vdW-DF2 gives intermetallic TiFe2Al (space group P4/mmm) a lowest optical phonon at the zone centre (negative if imaginary) of 179.6 cm⁻¹. SevenNet-l3i5 (machine-learned potential) gives MgCu2SiTe4 (space group Amm2) a lowest optical phonon at the zone centre (negative if imaginary) of 28.56 cm⁻¹. PET-OMat-S (machine-learned potential) gives intermetallic Mo4Co3Ir (space group Pmm2) a lowest optical phonon at the zone centre (negative if imaginary) of 58.87 cm⁻¹. MACE-MPA-0 (machine-learned potential) gives PbMgSSe (space group Cm) a lowest optical phonon at the zone centre (negative if imaginary) of -53.85 cm⁻¹. DFT-PBEsol gives GeSiO4 (space group I41md) (biaxially strained by -3% in the (001) plane) a lowest optical phonon at the zone centre (negative if imaginary) of 170.2 cm⁻¹, a mean electronic relative permittivity of 3.871, a long-wavelength refractive index (mean over directions) of 1.968 and a birefringence (extraordinary less ordinary index) of 0.090. GFN1-xTB (tight binding) gives the niobium sulfide Nb3S2 (space group I4/mmm) (remark: doubtful: it relaxed to a cell whose proportions differ from the given one's by over 8%) a lowest optical phonon at the zone centre (negative if imaginary) of -90.33 cm⁻¹. DFT-r2SCAN gives Ti2FePt9 (space group P4/mmm) (remark: not the ground state) a lowest optical phonon at the zone centre (negative if imaginary) of 65.93 cm⁻¹. DFT (LDA) gives half-Heusler MgCuSb (biaxially strained by +1.5% in the (001) plane) a lowest optical phonon at the zone centre (negative if imaginary) of 168.5 cm⁻¹. SevenNet-0 (machine-learned potential) gives BaBiSe2F (space group P4/nmm) a lowest optical phonon at the zone centre (negative if imaginary) of -35.41 cm⁻¹. DFT (LDA) predicts that VMnIrNi (space group Pmmm) has a lowest optical phonon at the zone centre (negative if imaginary) of 151.2 cm⁻¹. DFT-PBEsol gives Ba2YAgO4 (space group P4/mmm) a lowest optical phonon at the zone centre (negative if imaginary) of -44.76 cm⁻¹, a mean electronic relative permittivity of 4.507, a long-wavelength refractive index (mean over directions) of 2.123 and a birefringence (extraordinary less ordinary index) of 0.072. HSE06+D3 gives SnF4 (space group C2/c) (at 2 GPa) a lowest optical phonon at the zone centre (negative if imaginary) of 123.7 cm⁻¹. DFT-PBEsol gives ZrSi3C4 (space group Amm2) a lowest optical phonon at the zone centre (negative if imaginary) of 146.1 cm⁻¹. MACE-MPA-0 (machine-learned potential) gives intermetallic LiNi5 (space group R32) a lowest optical phonon at the zone centre (negative if imaginary) of 130.4 cm⁻¹. DFT-PBEsol gives Ba2MnSO6 (space group P4/mmm) (remark: not the ground state) a lowest optical phonon at the zone centre (negative if imaginary) of -690.0 cm⁻¹. MACE-MPA-0 (machine-learned potential) predicts that the chromium platinum antimonide CrPt6Sb (space group P4/mmm) has a lowest optical phonon at the zone centre (negative if imaginary) of 50.71 cm⁻¹. MACE-MPA-0 (machine-learned potential) predicts that Al5NAs2Sb2 (space group R3m) has a lowest optical phonon at the zone centre (negative if imaginary) of 30.97 cm⁻¹. PET-OMat-S (machine-learned potential) predicts that Ni4In3Sn3 (space group P3m1) has a lowest optical phonon at the zone centre (negative if imaginary) of 59.45 cm⁻¹. rVV10 gives PdWS2Se2 (space group C2/m) a lowest optical phonon at the zone centre (negative if imaginary) of -56.57 cm⁻¹. PET-MAD-S 1.6 (machine-learned potential) predicts that the potassium lithium arsenide K2LiAs (space group Cmcm) has a lowest optical phonon at the zone centre (negative if imaginary) of 67.56 cm⁻¹. PET-OMat-S (machine-learned potential) gives Mn2Hf2CSi2 (space group I4/mmm) a lowest optical phonon at the zone centre (negative if imaginary) of 93.79 cm⁻¹. MACE-MPA-0 (machine-learned potential) gives the copper cadmium oxide Cu2CdO4 (space group I41/a) a lowest optical phonon at the zone centre (negative if imaginary) of 105.1 cm⁻¹. PET-OMAD-S (machine-learned potential) predicts that Hf3NbCN2 (space group Imm2) has a lowest optical phonon at the zone centre (negative if imaginary) of 132.0 cm⁻¹. SevenNet-l3i5 (machine-learned potential) predicts that the cesium sodium selenide Cs3NaSe4 (space group Immm) has a lowest optical phonon at the zone centre (negative if imaginary) of 23.51 cm⁻¹.